First-principles data

compound  theory  remark  result
one hydrogen atom on suspended monolayer 1H-MoS$_{2}$ with a single top-side sulfur vacancy  transition-state theory on RPBE-D3(0) on r2SCAN+rVV10 geometries  not checked against measurements; rough, by a factor of ten or more; no tunnelling  log10 of the rate of crossing the barrier through the sheet in s⁻¹, from where it lands from above, 25 °C -21.3; log10 of the rate of crossing the barrier through the sheet in s⁻¹, from where it lands from above, 400 °C -2.2
one O2 molecule on free-standing graphene with a divacancy whose 4 rim atoms are replaced by O  transition-state theory on r2SCAN+rVV10  not checked against measurements; rough, by a factor of ten or more; no tunnelling  log10 of the number of permeation-barrier crossings per pore per second from feed gas at 1 bar and 25 °C -61.0; log10(A/s⁻¹) for barrier crossing through the sheet, per pore, from the gas at 1 bar and 25 °C 2.9; log10 of the number of permeation-barrier crossings per pore per second from feed gas at 1 bar and 400 °C -24.7; log10(A/s⁻¹) for barrier crossing through the sheet, per pore, from the gas at 1 bar and 400 °C 3.6
one He atom on free-standing pristine monolayer 1H-MoTe2  transition-state theory on RPBE-D3(0) on r2SCAN+rVV10 geometries  not checked against measurements; rough, by a factor of ten or more; no tunnelling  log10 of the number of permeation-barrier crossings per pore per second from feed gas at 1 bar and 25 °C -58.3; log10 of the number of permeation-barrier crossings per pore per second from feed gas at 1 bar and 400 °C -22.0
one Ne atom on free-standing graphene with a divacancy whose 4 rim atoms are replaced by N  transition-state theory on rev-vdW-DF2 on r2SCAN+rVV10 geometries  not checked against measurements; rough, by a factor of ten or more; no tunnelling  log10 of the number of permeation-barrier crossings per pore per second from feed gas at 1 bar and 25 °C -46.5; log10 of the number of permeation-barrier crossings per pore per second from feed gas at 1 bar and 400 °C -17.3